tetragonal scandium tantalate (ScTaO4) (#88); r²SCAN; formation energy: -3.4 eV/atom
trigonal PbSiCO (#156); LDA; formation energy: -0.5 eV/atom